DFT results

When Ta randomly substituted for Ru in Ru (P6₃/mmc) (defect-to-lattice-site ratio 3.1:100) is calculated with PBEsol, the shortest Ta–Ta distance is 2.78 Å, the d_min(Ta–Ru) is 2.58 Å and the shortest Ru–Ru distance is 2.58 Å.